Relaxed structures from a DFT study of Ir(C2H4) adsorbed on Ir(111) precovered with 5.8 N per nm²

They can include metastable forms and reference structures, such as a clean host or a free molecule. Learned potentials proposed many of the starting structures, and made any amorphous part.

A slab (C2H4Ir97N6), relaxed in rev-vdW-DF2 with the first 64 atoms held:
109
Lattice="10.9144 0 0 -5.4572 9.4522 0 0 0 30" pbc="T T F"
Ir 1.364 0.788 6
Ir 4.093 0.788 6
Ir 6.822 0.788 6
Ir 9.55 0.788 6
Ir 0 3.151 6
Ir 2.729 3.151 6
Ir 5.457 3.151 6
Ir 8.186 3.151 6
Ir -1.364 5.514 6
Ir 1.364 5.514 6
Ir 4.093 5.514 6
Ir 6.822 5.514 6
Ir -2.729 7.877 6
Ir 0 7.877 6
Ir 2.729 7.877 6
Ir 5.457 7.877 6
Ir 0 0 8.228
Ir 2.729 0 8.228
Ir 5.457 0 8.228
Ir 8.186 0 8.228
Ir -1.364 2.363 8.228
Ir 1.364 2.363 8.228
Ir 4.093 2.363 8.228
Ir 6.822 2.363 8.228
Ir -2.729 4.726 8.228
Ir 0 4.726 8.228
Ir 2.729 4.726 8.228
Ir 5.457 4.726 8.228
Ir -4.093 7.089 8.228
Ir -1.364 7.089 8.228
Ir 1.364 7.089 8.228
Ir 4.093 7.089 8.228
Ir 0 1.575 10.456
Ir 2.729 1.575 10.456
Ir 5.457 1.575 10.456
Ir 8.186 1.575 10.456
Ir -1.364 3.938 10.456
Ir 1.364 3.938 10.456
Ir 4.093 3.938 10.456
Ir 6.822 3.938 10.456
Ir -2.729 6.301 10.456
Ir 0 6.301 10.456
Ir 2.729 6.301 10.456
Ir 5.457 6.301 10.456
Ir -4.093 8.665 10.456
Ir -1.364 8.665 10.456
Ir 1.364 8.665 10.456
Ir 4.093 8.665 10.456
Ir 1.364 0.788 12.684
Ir 4.093 0.788 12.684
Ir 6.822 0.788 12.684
Ir 9.55 0.788 12.684
Ir 0 3.151 12.684
Ir 2.729 3.151 12.684
Ir 5.457 3.151 12.684
Ir 8.186 3.151 12.684
Ir -1.364 5.514 12.684
Ir 1.364 5.514 12.684
Ir 4.093 5.514 12.684
Ir 6.822 5.514 12.684
Ir -2.729 7.877 12.684
Ir 0 7.877 12.684
Ir 2.729 7.877 12.684
Ir 5.457 7.877 12.684
Ir 1.367 2.355 14.846
Ir 5.46 4.727 14.845
Ir -0.005 9.446 14.846
Ir -1.356 2.357 14.912
Ir 4.103 2.362 14.921
Ir 6.816 2.377 14.933
Ir -0.001 4.722 14.912
Ir 2.738 4.73 14.922
Ir 8.182 4.726 14.851
Ir -1.359 7.08 14.909
Ir 1.362 7.091 14.867
Ir 4.085 7.077 14.93
Ir 6.82 7.073 14.913
Ir -5.449 9.449 14.862
Ir -2.726 9.446 14.923
Ir 2.742 9.45 14.89
Ir 2.771 1.569 17.149
Ir 8.209 1.568 17.058
Ir -1.355 3.912 17.133
Ir 1.374 3.905 17.127
Ir 4.091 3.924 17.144
Ir 5.433 6.299 17.148
Ir 1.391 8.727 17.072
Ir -0.029 1.567 17.244
Ir 5.46 1.573 17.151
Ir 0.04 6.214 17.163
Ir -2.676 6.342 17.151
Ir 2.693 6.32 17.217
Ir -4.065 8.586 17.172
Ir 4.061 8.626 17.152
Ir -1.409 8.656 17.174
Ir 6.839 3.881 17.258
N 1.468 2.369 18.327
N -2.626 4.785 18.324
N 5.376 4.774 18.327
N 5.454 9.307 18.316
N 5.442 0.009 18.436
N 1.375 6.388 18.689
Ir 0.491 7.858 19.399
C -0.609 7.423 21.192
H -1.53 8.013 21.211
H -0.757 6.345 21.283
C 0.64 8.02 21.523
H 0.686 9.072 21.818
H 1.465 7.405 21.892

A slab (C2H4Ir97N6), relaxed in rev-vdW-DF2 with the first 64 atoms held:
109
Lattice="10.9144 0 0 -5.4572 9.4522 0 0 0 30" pbc="T T F"
Ir 1.364 0.788 6
Ir 4.093 0.788 6
Ir 6.822 0.788 6
Ir 9.55 0.788 6
Ir 0 3.151 6
Ir 2.729 3.151 6
Ir 5.457 3.151 6
Ir 8.186 3.151 6
Ir -1.364 5.514 6
Ir 1.364 5.514 6
Ir 4.093 5.514 6
Ir 6.822 5.514 6
Ir -2.729 7.877 6
Ir 0 7.877 6
Ir 2.729 7.877 6
Ir 5.457 7.877 6
Ir 0 0 8.228
Ir 2.729 0 8.228
Ir 5.457 0 8.228
Ir 8.186 0 8.228
Ir -1.364 2.363 8.228
Ir 1.364 2.363 8.228
Ir 4.093 2.363 8.228
Ir 6.822 2.363 8.228
Ir -2.729 4.726 8.228
Ir 0 4.726 8.228
Ir 2.729 4.726 8.228
Ir 5.457 4.726 8.228
Ir -4.093 7.089 8.228
Ir -1.364 7.089 8.228
Ir 1.364 7.089 8.228
Ir 4.093 7.089 8.228
Ir 0 1.575 10.456
Ir 2.729 1.575 10.456
Ir 5.457 1.575 10.456
Ir 8.186 1.575 10.456
Ir -1.364 3.938 10.456
Ir 1.364 3.938 10.456
Ir 4.093 3.938 10.456
Ir 6.822 3.938 10.456
Ir -2.729 6.301 10.456
Ir 0 6.301 10.456
Ir 2.729 6.301 10.456
Ir 5.457 6.301 10.456
Ir -4.093 8.665 10.456
Ir -1.364 8.665 10.456
Ir 1.364 8.665 10.456
Ir 4.093 8.665 10.456
Ir 1.364 0.788 12.684
Ir 4.093 0.788 12.684
Ir 6.822 0.788 12.684
Ir 9.55 0.788 12.684
Ir 0 3.151 12.684
Ir 2.729 3.151 12.684
Ir 5.457 3.151 12.684
Ir 8.186 3.151 12.684
Ir -1.364 5.514 12.684
Ir 1.364 5.514 12.684
Ir 4.093 5.514 12.684
Ir 6.822 5.514 12.684
Ir -2.729 7.877 12.684
Ir 0 7.877 12.684
Ir 2.729 7.877 12.684
Ir 5.457 7.877 12.684
Ir -1.362 2.368 14.842
Ir -2.719 9.449 14.836
Ir 5.457 0.004 14.852
Ir 1.364 2.359 14.9
Ir 4.104 2.354 14.913
Ir 6.839 2.368 14.919
Ir -0.011 4.717 14.923
Ir 2.739 4.728 14.868
Ir 5.451 4.723 14.918
Ir 8.186 4.719 14.857
Ir -4.08 7.09 14.913
Ir -1.351 7.09 14.944
Ir 1.367 7.087 14.922
Ir 4.09 7.078 14.851
Ir -5.448 9.448 14.909
Ir 2.733 9.449 14.905
Ir 8.215 1.542 17.144
Ir 0.025 1.554 17.132
Ir 2.726 1.577 17.14
Ir 1.388 3.879 17.09
Ir -2.724 6.303 17.142
Ir 0.012 6.303 17.098
Ir 5.502 6.313 17.142
Ir -4.074 8.663 17.143
Ir 1.406 8.674 17.131
Ir 4.125 8.68 17.145
Ir 5.511 1.626 17.172
Ir 4.124 3.865 17.171
Ir 6.769 3.944 17.182
Ir 2.751 6.337 17.244
Ir -1.341 8.613 17.246
Ir -1.308 3.955 17.303
N 2.677 0.054 18.334
N 5.573 0.063 18.32
N 9.564 2.236 18.339
N 8.083 4.771 18.345
N 4.231 7.147 18.336
N 2.617 4.647 18.46
Ir 1.034 5.419 19.25
H 0.281 7.841 20.268
C 0.825 6.994 20.693
H -0.95 5.747 20.997
C 0.138 5.818 21.108
H 1.797 7.243 21.125
H 0.564 5.166 21.877

A slab (C2H4Ir97N6), relaxed in rev-vdW-DF2 with the first 64 atoms held:
109
Lattice="10.9144 0 0 -5.4572 9.4522 0 0 0 30" pbc="T T F"
Ir 1.364 0.788 6
Ir 4.093 0.788 6
Ir 6.822 0.788 6
Ir 9.55 0.788 6
Ir 0 3.151 6
Ir 2.729 3.151 6
Ir 5.457 3.151 6
Ir 8.186 3.151 6
Ir -1.364 5.514 6
Ir 1.364 5.514 6
Ir 4.093 5.514 6
Ir 6.822 5.514 6
Ir -2.729 7.877 6
Ir 0 7.877 6
Ir 2.729 7.877 6
Ir 5.457 7.877 6
Ir 0 0 8.228
Ir 2.729 0 8.228
Ir 5.457 0 8.228
Ir 8.186 0 8.228
Ir -1.364 2.363 8.228
Ir 1.364 2.363 8.228
Ir 4.093 2.363 8.228
Ir 6.822 2.363 8.228
Ir -2.729 4.726 8.228
Ir 0 4.726 8.228
Ir 2.729 4.726 8.228
Ir 5.457 4.726 8.228
Ir -4.093 7.089 8.228
Ir -1.364 7.089 8.228
Ir 1.364 7.089 8.228
Ir 4.093 7.089 8.228
Ir 0 1.575 10.456
Ir 2.729 1.575 10.456
Ir 5.457 1.575 10.456
Ir 8.186 1.575 10.456
Ir -1.364 3.938 10.456
Ir 1.364 3.938 10.456
Ir 4.093 3.938 10.456
Ir 6.822 3.938 10.456
Ir -2.729 6.301 10.456
Ir 0 6.301 10.456
Ir 2.729 6.301 10.456
Ir 5.457 6.301 10.456
Ir -4.093 8.665 10.456
Ir -1.364 8.665 10.456
Ir 1.364 8.665 10.456
Ir 4.093 8.665 10.456
Ir 1.364 0.788 12.684
Ir 4.093 0.788 12.684
Ir 6.822 0.788 12.684
Ir 9.55 0.788 12.684
Ir 0 3.151 12.684
Ir 2.729 3.151 12.684
Ir 5.457 3.151 12.684
Ir 8.186 3.151 12.684
Ir -1.364 5.514 12.684
Ir 1.364 5.514 12.684
Ir 4.093 5.514 12.684
Ir 6.822 5.514 12.684
Ir -2.729 7.877 12.684
Ir 0 7.877 12.684
Ir 2.729 7.877 12.684
Ir 5.457 7.877 12.684
Ir 4.09 2.359 14.843
Ir 2.736 9.445 14.837
Ir 2.731 0.014 14.923
Ir 5.461 0.002 14.9
Ir -1.359 2.351 14.913
Ir 1.371 2.366 14.857
Ir 6.83 2.357 14.909
Ir -2.721 4.734 14.851
Ir 0 4.733 14.918
Ir 2.733 4.708 14.919
Ir 5.463 4.724 14.905
Ir -4.09 7.087 14.922
Ir -1.36 7.079 14.868
Ir 1.378 7.084 14.912
Ir 4.089 7.087 14.852
Ir -5.451 9.441 14.944
Ir 0.001 1.57 17.142
Ir 5.488 1.564 17.132
Ir 8.197 1.559 17.143
Ir -1.352 3.893 17.143
Ir 4.136 3.929 17.144
Ir 6.824 3.903 17.145
Ir 5.47 6.26 17.131
Ir -4.089 8.653 17.097
Ir -1.299 8.672 17.09
Ir 1.362 8.665 17.14
Ir 1.333 3.981 17.182
Ir 2.712 6.229 17.172
Ir -2.747 6.264 17.245
Ir 0.08 6.311 17.171
Ir 4.149 8.67 17.246
Ir 2.743 1.517 17.306
N 8.113 0.017 18.334
N 1.273 2.429 18.346
N 4.211 2.415 18.34
N 8.205 4.577 18.336
N 4.098 6.957 18.32
N -1.353 7.226 18.462
Ir -2.816 8.213 19.246
H 5.654 7.58 20.293
C -4.249 7.572 20.709
H 1.329 0.289 20.988
H 6.973 6.62 21.148
C -3.612 8.782 21.105
H -2.826 8.774 21.868

A slab (C2H4Ir97N6), relaxed in rev-vdW-DF2 with the first 64 atoms held:
109
Lattice="10.9144 0 0 -5.4572 9.4522 0 0 0 30" pbc="T T F"
Ir 1.364 0.788 6
Ir 4.093 0.788 6
Ir 6.822 0.788 6
Ir 9.55 0.788 6
Ir 0 3.151 6
Ir 2.729 3.151 6
Ir 5.457 3.151 6
Ir 8.186 3.151 6
Ir -1.364 5.514 6
Ir 1.364 5.514 6
Ir 4.093 5.514 6
Ir 6.822 5.514 6
Ir -2.729 7.877 6
Ir 0 7.877 6
Ir 2.729 7.877 6
Ir 5.457 7.877 6
Ir 0 0 8.228
Ir 2.729 0 8.228
Ir 5.457 0 8.228
Ir 8.186 0 8.228
Ir -1.364 2.363 8.228
Ir 1.364 2.363 8.228
Ir 4.093 2.363 8.228
Ir 6.822 2.363 8.228
Ir -2.729 4.726 8.228
Ir 0 4.726 8.228
Ir 2.729 4.726 8.228
Ir 5.457 4.726 8.228
Ir -4.093 7.089 8.228
Ir -1.364 7.089 8.228
Ir 1.364 7.089 8.228
Ir 4.093 7.089 8.228
Ir 0 1.575 10.456
Ir 2.729 1.575 10.456
Ir 5.457 1.575 10.456
Ir 8.186 1.575 10.456
Ir -1.364 3.938 10.456
Ir 1.364 3.938 10.456
Ir 4.093 3.938 10.456
Ir 6.822 3.938 10.456
Ir -2.729 6.301 10.456
Ir 0 6.301 10.456
Ir 2.729 6.301 10.456
Ir 5.457 6.301 10.456
Ir -4.093 8.665 10.456
Ir -1.364 8.665 10.456
Ir 1.364 8.665 10.456
Ir 4.093 8.665 10.456
Ir 1.364 0.788 12.684
Ir 4.093 0.788 12.684
Ir 6.822 0.788 12.684
Ir 9.55 0.788 12.684
Ir 0 3.151 12.684
Ir 2.729 3.151 12.684
Ir 5.457 3.151 12.684
Ir 8.186 3.151 12.684
Ir -1.364 5.514 12.684
Ir 1.364 5.514 12.684
Ir 4.093 5.514 12.684
Ir 6.822 5.514 12.684
Ir -2.729 7.877 12.684
Ir 0 7.877 12.684
Ir 2.729 7.877 12.684
Ir 5.457 7.877 12.684
Ir 6.813 7.087 14.84
Ir 2.741 0.014 14.918
Ir 5.464 0.025 14.881
Ir 8.188 0.005 14.895
Ir -1.35 2.37 14.907
Ir 1.368 2.365 14.864
Ir 4.096 2.368 14.869
Ir 6.821 2.363 14.856
Ir -2.73 4.728 14.895
Ir 0.009 4.732 14.863
Ir 2.722 4.712 14.932
Ir 5.463 4.725 14.942
Ir -1.366 7.092 14.911
Ir 1.375 7.086 14.916
Ir 4.1 7.084 14.854
Ir -5.449 9.439 14.901
Ir 6.88 3.926 17.14
Ir -1.375 3.959 17.14
Ir -2.724 6.278 17.137
Ir 2.736 6.266 17.143
Ir -1.367 8.638 17.107
Ir 1.402 8.625 17.096
Ir -4.06 8.663 17.131
Ir -0.014 1.505 17.152
Ir 2.74 1.518 17.222
Ir 8.266 1.555 17.152
Ir 4.103 3.914 17.152
Ir 1.363 3.96 17.244
Ir 5.458 6.237 17.237
Ir 0.004 6.358 17.232
Ir 4.079 8.707 17.156
Ir 5.489 1.505 17.299
N 1.284 2.291 18.346
N 6.975 2.403 18.338
N -4.004 7.131 18.32
N 4.008 7.143 18.316
N 4.099 2.453 18.384
N -0.111 4.752 18.357
Ir 0.024 8.418 19.11
C -0.001 7.361 20.924
H -0.924 6.781 21.014
H 0.915 6.772 21.035
C 0.003 8.769 21.182
H -0.919 9.281 21.473
H 0.925 9.27 21.494
